First-principles data

When LaMgNiSi2 (space group I-4m2) is calculated with r²SCAN, the heat of formation is -0.59 eV atom⁻¹.
When orthorhombic Fe₆ZnP₄ (iron zinc phosphide) (space group #38) is calculated with r²SCAN, the heat of formation is -0.25 eV atom⁻¹.
We ran r²SCAN on cubic Ba₂OsH₆ (barium osmium hydride) (space group #225) and found that its heat of formation is -0.65 eV atom⁻¹.
When monoclinic CaPd₂F₈ (calcium palladium fluoride) (space group #12) is calculated with r²SCAN, the heat of formation is -2.17 eV atom⁻¹.
We ran r2SCAN+U on hexagonal Pu₃Br₃F₅ (space group #189) and found that its heat of formation is -3.24 eV atom⁻¹.
We ran r²SCAN on monoclinic Pr₅O₄(TeO₃)₂Br₃ (space group #12) and found that its heat of formation is -2.73 eV atom⁻¹.
We ran r²SCAN on hexagonal Zn₃InGa₃ intermetallic (space group #194) and found that its heat of formation is 0.09 eV atom⁻¹.
When orthorhombic BH₃Se (space group #26) is calculated with r2SCAN+rVV10, the heat of formation is -0.09 eV atom⁻¹.
When monoclinic HgIn₂IBr (space group #12) is calculated with r2SCAN+rVV10, the heat of formation is -0.41 eV atom⁻¹.
We ran r²SCAN on tetragonal La₅Sn₂Sb (lanthanum tin antimonide) (space group #140) and found that its heat of formation is -0.92 eV atom⁻¹.
When triclinic Ca₂B₈O₁₃(OH)₂ (space group #2) is calculated with r²SCAN, the heat of formation is -2.62 eV atom⁻¹.
When Mn(NH2SO3)2·4H2O (space group P21/c) is calculated with r2SCAN+U+rVV10, the heat of formation is -1.11 eV atom⁻¹.
When BiMnRhO6 (space group P42nm) is calculated with r2SCAN+U, the heat of formation is -1.27 eV atom⁻¹.
We ran r2SCAN+rVV10 on KLi2PSe4 (space group I-42m) and found that its heat of formation is -0.97 eV atom⁻¹.
We ran r²SCAN on orthorhombic Gd₂Rh₂Cd intermetallic (space group #71) and found that its heat of formation is -0.68 eV atom⁻¹.
When apatite-type Ba₅(PO₄)₃Br is calculated with r²SCAN, the heat of formation is -3.12 eV atom⁻¹.
We ran r²SCAN on orthorhombic Y₂Zn intermetallic (space group #62) and found that its heat of formation is -0.27 eV atom⁻¹.
We ran r²SCAN on orthorhombic Y₁₃Sc₃ intermetallic (space group #38) and found that its heat of formation is 0.03 eV atom⁻¹.
We ran r²SCAN on triclinic Y₄Pt₉Al₂₄ intermetallic (space group #2) and found that its heat of formation is -0.99 eV atom⁻¹.
We ran r²SCAN on monoclinic CrMnB (chromium manganese boride) (space group #12) and found that its heat of formation is -0.25 eV atom⁻¹.
When orthorhombic Cu₃MnO₆ (copper manganese oxide) (space group #65) is calculated with r2SCAN+U, the heat of formation is -1.00 eV atom⁻¹.
When monoclinic Ag₂Cr₃TaS₈ (silver chromium tantalum sulfide) (space group #6) is calculated with r²SCAN, the heat of formation is -0.84 eV atom⁻¹.
When triclinic BaGeO₃ (space group #2) is calculated with r²SCAN, the heat of formation is -2.50 eV atom⁻¹.
When triclinic Ca₂TaVO₆ (calcium tantalum vanadium oxide) (space group #2) is calculated with r2SCAN+U, the heat of formation is -3.23 eV atom⁻¹.